Computed values

When Fe substituting for Zn (site 2 of 2) in HZn2BO4 (space group P21) (1 in 8) is calculated with DFT (PBEsol), the total spin moment per cell is 4 μB and the maximum atom-resolved spin moment is 3.285 μB.
We ran r2SCAN+rVV10 on the (100) surface of CoLaGeN (space group P4/nmm) (slab thickness = 7.6 Å) and found that its surface energy σ is 1.78 J m-2.
We ran DFT (PBEsol) on Ga<sub>2</sub>InPd<sub>2</sub> (space group Cm) and found that its volume is 17.2 Å3/atom.
We ran HSE06 hybrid DFT on a neutral W-site vacancy (VW) (next to 6 Se) in W<sub>3</sub>TaSe<sub>6</sub>Te<sub>2</sub> (space group P-6m2) (supercell of 36 atoms) and found that its DOS within ~0.4 eV of E<sub>F</sub> is 0.418 states/eV per atom.
When F substituting for S (next to 1 Mg, 1 Sc and 2 Ti) in MgScTiS4 (space group Imma) (12.5% F) is calculated with HSE06 hybrid DFT, the total spin moment per cell is 3 μB and the maximum atom-resolved spin moment is 1.176 μB.
When the (100) surface of Sc5SnTe5 (space group C2/m) (12.2 Å film) is calculated with r2SCAN meta-GGA, the WF is 3.89 eV.
We ran DFT (PBEsol) on a neutral C interstitial in Y2Zn2In (space group P4/mbm) (30-atom cell, from the pure elements) and found that its defect formation energy is 0.96 eV.
We ran DFT (PBEsol) on the (010) surface of Sr2Bi2O2S3 (space group C2/m) (4.0 Å film) and found that its surface energy σ is 0.46 J m-2.
When a 2D form of InSbSe<sub>3</sub> is calculated with HSE06 hybrid DFT, the calculated maximum bandgap in the neighbourhood of the Fermi energy is 1.208 eV and the calculated ε(lowest unoccupied) − ε(highest occupied) is 1.208 eV.
We ran r2SCAN+rVV10 on GaBi<sub>3</sub>S<sub>3</sub>Se<sub>3</sub> (space group Pm) and found that its volume is 26.8 Å3/atom.
We ran MS-PBEl on the (001) surface of uranium dodecaboride (space group Fm-3m) (slab thickness = 3.7 Å) and found that its WF is 4.92 eV. When UB12 (Fm-3m) is measured, the work function is 2.89 eV (extrapolated to 0 K from linear high-temperature dependence).
When P replacing Te (PTe) in AlZr<sub>6</sub>Te<sub>2</sub> (space group P31m) (1 out of 6) is calculated with DFT (PBEsol), the substitutional energy is -1.09 eV.
We ran SCAN+rVV10 on vanadium replacing Nb in NbLi<sub>2</sub>O<sub>3</sub> (space group C2/m) (1 out of 6) and found that its calculated maximum bandgap in the neighbourhood of the Fermi energy is 2.225 eV and its calculated ε(lowest unoccupied) − ε(highest occupied) is 0.758 eV.
When a neutral Bi vacancy in SrInBi2 (space group P4/mmm) (32-atom cell, from the pure elements) is calculated with WC (remark: doubtful: it includes the strain energy of another functional's geometry), the defect formation energy is 1.02 eV.
When La8AsTe4S3 (space group R-3m) is calculated with mBEEF, the DOS within ~0.4 eV of E<sub>F</sub> is 0.455 states/eV per atom.
We ran r2SCAN meta-GGA on the (110) surface of Rh<sub>4</sub>TiHf<sub>5</sub> (space group P4/mmm) (slab thickness = 9.2 Å) and found that its DOS within ~0.2 eV of E<sub>F</sub> is 0.659 states/eV per atom.